[r2SCAN] hexagonal CuNiBa2As2 (No. 187): interband part of Im ε(ω) at a photon energy of 0.5 eV = 15, interband part of Im ε(ω) at a photon energy of 0.75 eV = 29, interband part of Im ε(ω) at a photon energy of 1 eV = 4.5, interband part of Im ε(ω) at a photon energy of 1.25 eV = 5.1, interband part of Im ε(ω) at a photon energy of 1.5 eV = 7.5, interband part of Im ε(ω) at a photon energy of 2 eV = 7.9
[r2SCAN] rhombohedral Pd2Rh3 (No. 166): interband part of Im ε(ω) at a photon energy of 3 eV = 14, interband part of Im ε(ω) at a photon energy of 5 eV = 3.8
[r2SCAN] monoclinic Zr8C2N (No. 12): interband part of Im ε(ω) at a photon energy of 3 eV = 12, interband part of Im ε(ω) at a photon energy of 5 eV = 8.5
[r2SCAN] tetragonal PtFeLa2N (No. 123): interband part of Im ε(ω) at a photon energy of 0.5 eV = 30, interband part of Im ε(ω) at a photon energy of 0.75 eV = 27, interband part of Im ε(ω) at a photon energy of 1 eV = 22, interband part of Im ε(ω) at a photon energy of 1.25 eV = 18, interband part of Im ε(ω) at a photon energy of 1.5 eV = 14, interband part of Im ε(ω) at a photon energy of 2 eV = 14
[r2SCAN] tetragonal Ga4Ir3Ru (No. 139): interband part of Im ε(ω) at a photon energy of 0.5 eV = 18, interband part of Im ε(ω) at a photon energy of 0.75 eV = 15, interband part of Im ε(ω) at a photon energy of 1 eV = 14, interband part of Im ε(ω) at a photon energy of 1.25 eV = 15, interband part of Im ε(ω) at a photon energy of 1.5 eV = 15, interband part of Im ε(ω) at a photon energy of 2 eV = 14
[r2SCAN] Bi5Sb2O12 (C2/m): interband part of Im ε(ω) at a photon energy of 3 eV = 0.57, interband part of Im ε(ω) at a photon energy of 5 eV = 6.2
[r2SCAN] hexagonal Co6YbGe6 (No. 191): interband part of Im ε(ω) at a photon energy of 3 eV = 15, interband part of Im ε(ω) at a photon energy of 5 eV = 13
[r2SCAN] tetragonal Ru2V2Y (No. 139): interband part of Im ε(ω) at a photon energy of 0.5 eV = 102, interband part of Im ε(ω) at a photon energy of 0.75 eV = 47, interband part of Im ε(ω) at a photon energy of 1 eV = 28, interband part of Im ε(ω) at a photon energy of 1.25 eV = 25, interband part of Im ε(ω) at a photon energy of 1.5 eV = 24, interband part of Im ε(ω) at a photon energy of 2 eV = 19
[r2SCAN] tetragonal AgYSb2 (No. 129): interband part of Im ε(ω) at a photon energy of 3 eV = 16, interband part of Im ε(ω) at a photon energy of 5 eV = 7.9
[r2SCAN] cubic GaPtMo3N (No. 198): interband part of Im ε(ω) at a photon energy of 0.5 eV = 110, interband part of Im ε(ω) at a photon energy of 0.75 eV = 78, interband part of Im ε(ω) at a photon energy of 1 eV = 46, interband part of Im ε(ω) at a photon energy of 1.25 eV = 36, interband part of Im ε(ω) at a photon energy of 1.5 eV = 32, interband part of Im ε(ω) at a photon energy of 2 eV = 32
[r2SCAN] orthorhombic Ga3Zn5Y2 (No. 72): interband part of Im ε(ω) at a photon energy of 0.5 eV = 41, interband part of Im ε(ω) at a photon energy of 0.75 eV = 26, interband part of Im ε(ω) at a photon energy of 1 eV = 21, interband part of Im ε(ω) at a photon energy of 1.25 eV = 21, interband part of Im ε(ω) at a photon energy of 1.5 eV = 23, interband part of Im ε(ω) at a photon energy of 2 eV = 18
[r2SCAN] tetragonal Ru3Ta2Hf (No. 123): interband part of Im ε(ω) at a photon energy of 3 eV = 26, interband part of Im ε(ω) at a photon energy of 5 eV = 16
[r2SCAN] orthorhombic W4Ta3Ti (No. 71): interband part of Im ε(ω) at a photon energy of 3 eV = 19, interband part of Im ε(ω) at a photon energy of 5 eV = 19
[r2SCAN] orthorhombic GaCr5 (No. 65): interband part of Im ε(ω) at a photon energy of 3 eV = 22, interband part of Im ε(ω) at a photon energy of 5 eV = 11
[r2SCAN] tetragonal Bi4Au5 (No. 139): interband part of Im ε(ω) at a photon energy of 3 eV = 16, interband part of Im ε(ω) at a photon energy of 5 eV = 6.0
[r2SCAN] tetragonal In2Ir4Mg2B (No. 139): interband part of Im ε(ω) at a photon energy of 3 eV = 10, interband part of Im ε(ω) at a photon energy of 5 eV = 8.6
[r2SCAN] tetragonal PdMnTi4 (No. 123): interband part of Im ε(ω) at a photon energy of 0.5 eV = 78, interband part of Im ε(ω) at a photon energy of 0.75 eV = 57, interband part of Im ε(ω) at a photon energy of 1 eV = 43, interband part of Im ε(ω) at a photon energy of 1.25 eV = 36, interband part of Im ε(ω) at a photon energy of 1.5 eV = 30, interband part of Im ε(ω) at a photon energy of 2 eV = 20
[r2SCAN] tetragonal AuNi4La2Si3 (No. 115): interband part of Im ε(ω) at a photon energy of 0.5 eV = 70, interband part of Im ε(ω) at a photon energy of 0.75 eV = 37, interband part of Im ε(ω) at a photon energy of 1 eV = 28, interband part of Im ε(ω) at a photon energy of 1.25 eV = 17, interband part of Im ε(ω) at a photon energy of 1.5 eV = 16, interband part of Im ε(ω) at a photon energy of 2 eV = 19
[r2SCAN] Zr2WAl3 (R-3m): interband part of Im ε(ω) at a photon energy of 0.5 eV = 47, interband part of Im ε(ω) at a photon energy of 0.75 eV = 50, interband part of Im ε(ω) at a photon energy of 1 eV = 34, interband part of Im ε(ω) at a photon energy of 1.25 eV = 25, interband part of Im ε(ω) at a photon energy of 1.5 eV = 24, interband part of Im ε(ω) at a photon energy of 2 eV = 19
[r²SCAN+U] Ba2CoRhO6 (I4/mmm): interband part of Im ε(ω) at a photon energy of 3 eV = 4.2, interband part of Im ε(ω) at a photon energy of 5 eV = 4.7
[r2SCAN] tetragonal ZnCuNb (No. 107): interband part of Im ε(ω) at a photon energy of 0.5 eV = 112, interband part of Im ε(ω) at a photon energy of 0.75 eV = 51, interband part of Im ε(ω) at a photon energy of 1 eV = 26, interband part of Im ε(ω) at a photon energy of 1.25 eV = 17, interband part of Im ε(ω) at a photon energy of 1.5 eV = 13, interband part of Im ε(ω) at a photon energy of 2 eV = 9.9
[r2SCAN] rhombohedral Al4NiLaGe2 (No. 166): interband part of Im ε(ω) at a photon energy of 3 eV = 13, interband part of Im ε(ω) at a photon energy of 5 eV = 10
[r2SCAN] La8Ir4Au (R-3m): interband part of Im ε(ω) at a photon energy of 0.5 eV = 59, interband part of Im ε(ω) at a photon energy of 0.75 eV = 35, interband part of Im ε(ω) at a photon energy of 1 eV = 27, interband part of Im ε(ω) at a photon energy of 1.25 eV = 26, interband part of Im ε(ω) at a photon energy of 1.5 eV = 20, interband part of Im ε(ω) at a photon energy of 2 eV = 11
[r2SCAN] Li2Mg6Pd (P-3m1): interband part of Im ε(ω) at a photon energy of 0.5 eV = 76, interband part of Im ε(ω) at a photon energy of 0.75 eV = 22, interband part of Im ε(ω) at a photon energy of 1 eV = 13, interband part of Im ε(ω) at a photon energy of 1.25 eV = 15, interband part of Im ε(ω) at a photon energy of 1.5 eV = 20, interband part of Im ε(ω) at a photon energy of 2 eV = 17
[r2SCAN] Au5Zn (Cmmm): interband part of Im ε(ω) at a photon energy of 0.5 eV = 94, interband part of Im ε(ω) at a photon energy of 0.75 eV = 40, interband part of Im ε(ω) at a photon energy of 1 eV = 19, interband part of Im ε(ω) at a photon energy of 1.25 eV = 10, interband part of Im ε(ω) at a photon energy of 1.5 eV = 7.6, interband part of Im ε(ω) at a photon energy of 2 eV = 4.7
[r2SCAN] hexagonal Al9Pd2Ba (No. 191): interband part of Im ε(ω) at a photon energy of 3 eV = 17, interband part of Im ε(ω) at a photon energy of 5 eV = 4.7
[r2SCAN] tetragonal Ni5GeB (No. 123): interband part of Im ε(ω) at a photon energy of 3 eV = 11, interband part of Im ε(ω) at a photon energy of 5 eV = 7.4
[r2SCAN] orthorhombic RhAsO4 (No. 65): interband part of Im ε(ω) at a photon energy of 3 eV = 3.3, interband part of Im ε(ω) at a photon energy of 5 eV = 7.3
[r2SCAN] hexagonal In3Pt2NiY3 (No. 189): interband part of Im ε(ω) at a photon energy of 0.5 eV = 32, interband part of Im ε(ω) at a photon energy of 0.75 eV = 25, interband part of Im ε(ω) at a photon energy of 1 eV = 20, interband part of Im ε(ω) at a photon energy of 1.25 eV = 29, interband part of Im ε(ω) at a photon energy of 1.5 eV = 24, interband part of Im ε(ω) at a photon energy of 2 eV = 20
[r2SCAN] orthorhombic Ga2Au5Sr (No. 71): interband part of Im ε(ω) at a photon energy of 0.5 eV = 70, interband part of Im ε(ω) at a photon energy of 0.75 eV = 51, interband part of Im ε(ω) at a photon energy of 1 eV = 37, interband part of Im ε(ω) at a photon energy of 1.25 eV = 32, interband part of Im ε(ω) at a photon energy of 1.5 eV = 26, interband part of Im ε(ω) at a photon energy of 2 eV = 17
[r2SCAN] orthorhombic NiSc3B7 (No. 63): interband part of Im ε(ω) at a photon energy of 0.5 eV = 69, interband part of Im ε(ω) at a photon energy of 0.75 eV = 51, interband part of Im ε(ω) at a photon energy of 1 eV = 24, interband part of Im ε(ω) at a photon energy of 1.25 eV = 16, interband part of Im ε(ω) at a photon energy of 1.5 eV = 13, interband part of Im ε(ω) at a photon energy of 2 eV = 12
[r2SCAN] tetragonal Co4YLaB4 (No. 123): interband part of Im ε(ω) at a photon energy of 0.5 eV = 46, interband part of Im ε(ω) at a photon energy of 0.75 eV = 27, interband part of Im ε(ω) at a photon energy of 1 eV = 32, interband part of Im ε(ω) at a photon energy of 1.25 eV = 23, interband part of Im ε(ω) at a photon energy of 1.5 eV = 20, interband part of Im ε(ω) at a photon energy of 2 eV = 16